Calculated properties

P-doped γ-InSe (space group R3m), 6.25% P on the Se sublattice, 1.1×10²¹ cm⁻³, bulk layered crystal, periodic array of neutral dopants, site beside 3 In (in its layer's lower half, along z), at the undoped r2SCAN+rVV10 lattice, site symmetry 3m, no spin-orbit coupling by r²SCAN on r²SCAN+rVV10 geometries (remark: the same calculation in HSE06 missed its lab check; another form is close in energy, and other methods may prefer it; the mass is rough, as the band is strongly mixed) → free-hole optical mass m_opt 0.688 m_0, unscreened Drude plasma energy 1.46 eV
2H-MoS2 (P63/mmc) with As on 1.56% of the S sites (5.8×10²⁰ cm⁻³), bulk layered crystal, periodic array of neutral dopants, at the undoped r2SCAN+rVV10 lattice, no spin-orbit coupling by HSE06 on r²SCAN+rVV10 geometries (remark: this method missed its lab check) → free-hole optical mass m_opt 0.796 m_0, unscreened Drude plasma energy 0.999 eV